{"formula": "rhombohedral ordered Sn0.25Ge0.125Si0.625", "sg": "No. 160", "xc": "PET-OMat-S (machine-learned potential)", "V/N [Å^3/atom]": 24.3}